Calculated properties

Y$_3$AlN$_2$ [#194] / DFT (r2SCAN) / mass per unit volume 4.84 g/cm3 / energy above the convex hull of competing phases 121 meV atom⁻¹ / cohesive energy 5.61 eV atom⁻¹ / electronic density of states at the Fermi level N(E$_F$) 0.34 per eV per atom
MnFe5Al6 [P4/mmm] / DFT (r2SCAN) / mass per unit volume 5.30 g/cm3 / energy above the convex hull of competing phases 10 meV atom⁻¹ / cohesive energy 4.27 eV atom⁻¹ / electronic density of states at the Fermi level N(E$_F$) 0.34 per eV per atom
Na6Ni3MnSb2O12 [P2] / r2SCAN+U / mass per unit volume 5.04 g/cm3 / energy above the convex hull of competing phases 4 meV atom⁻¹
ZrWO4 [I41/amd] / r2SCAN+U / mass per unit volume 8.87 g/cm3 / energy above the convex hull of competing phases 42 meV atom⁻¹
TmAgW2O8 [I-4] / DFT (r2SCAN) / mass per unit volume 8.48 g/cm3 / energy above the convex hull of competing phases 30 meV atom⁻¹
KNd$_2$NbO$_6$ [#14] / DFT (r2SCAN) / mass per unit volume 5.56 g/cm3 / energy above the convex hull of competing phases 92 meV atom⁻¹
TaNb4C4 [C2/m] / r2SCAN+rVV10 / mass per unit volume 9.06 g/cm3 / energy above the convex hull of competing phases 16 meV atom⁻¹ / cohesive energy 8.07 eV atom⁻¹ / electronic density of states at the Fermi level N(E$_F$) 0.29 per eV per atom
Sb3TeS2 [P-3m1] / r2SCAN+rVV10 / mass per unit volume 5.56 g/cm3 / energy above the convex hull of competing phases 48 meV atom⁻¹ / cohesive energy 3.01 eV atom⁻¹ / electronic density of states at the Fermi level N(E$_F$) 0.03 per eV per atom
Fe2Be [I4/mcm] / DFT (r2SCAN) / mass per unit volume 6.55 g/cm3 / energy above the convex hull of competing phases 57 meV atom⁻¹ / cohesive energy 4.44 eV atom⁻¹ / electronic density of states at the Fermi level N(E$_F$) 0.50 per eV per atom
YRhGa$_3$Ge [#139] / DFT (r2SCAN) / mass per unit volume 7.43 g/cm3 / energy above the convex hull of competing phases 184 meV atom⁻¹ / cohesive energy 4.19 eV atom⁻¹ / electronic density of states at the Fermi level N(E$_F$) 0.38 per eV per atom
LaZrTa$_3$O$_{11}$ [#5] / DFT (r2SCAN) / mass per unit volume 7.36 g/cm3 / energy above the convex hull of competing phases 0 meV atom⁻¹ / cohesive energy 7.44 eV atom⁻¹
Ca$_3$Ga$_2$Si$_2$ [#71] / DFT (r2SCAN) / mass per unit volume 3.18 g/cm3 / energy above the convex hull of competing phases -2 meV atom⁻¹ / cohesive energy 3.64 eV atom⁻¹ / electronic density of states at the Fermi level N(E$_F$) 0.24 per eV per atom
Zr$_2$As$_3$Se [#99] / DFT (PBEsol) / mass per unit volume 7.12 g/cm3 / energy above the convex hull of competing phases 27 meV atom⁻¹ / electronic density of states at the Fermi level N(E$_F$) 0.22 per eV per atom
AlSiCN [#156] / DFT (r2SCAN) / mass per unit volume 3.25 g/cm3 / energy above the convex hull of competing phases 35 meV atom⁻¹
Ba$_5$Si$_8$O$_{21}$ [#9], NM calculation / DFT (r2SCAN) / mass per unit volume 3.88 g/cm3 / cohesive energy 6.34 eV atom⁻¹; vs experiment: Ba5Si8O21 (C2/c): density 3.93 g/cm³ (Eu-doped)
Rb$_2$PdCl$_3$F [#38] / optB86b-vdW / mass per unit volume 3.46 g/cm3 / energy above the convex hull of competing phases 4 meV atom⁻¹